Simulation summary

When BaSrRh₂N₂ [P4̄m2] is calculated with DFT-r2SCAN, the absorption of a small sphere in water (400 to 700 nm) is 28 μm²/μm³ and the absorption of a small sphere in water (700 to 1350 nm) is 6.3 μm²/μm³.
When L12 ZrPt3 [Pm-3m] is calculated with DFT-r2SCAN, the bulk modulus is 242 GPa.
We ran r2SCAN+U on Co₇(TeO₃)₄Br₆ [C2/c] and found that its gap slope with pressure is -58.3 meV/GPa, its calculated gap slope with log volume is 1.83 eV, its calculated least direct gap slope with log volume is 1.65 eV, its log moment slope with log volume is 0.05 and its hydrostatic bulk modulus is 31.4 GPa.
We ran DFT-r2SCAN on BaZnIn₂Sn [Imm2] and found that its electrons per atom (filled shells, Ba 5p) is 6.0, its band centre from the Fermi level (filled shells, Ba 5p) is -14.13 eV, its electrons per atom (filled shells, Zn 3d) is 10, its band centre from the Fermi level (filled shells, Zn 3d) is -7.68 eV, its electrons per atom (filled shells, In 5s) is 1.4 and its band centre from the Fermi level (filled shells, In 5s) is -5.47 eV.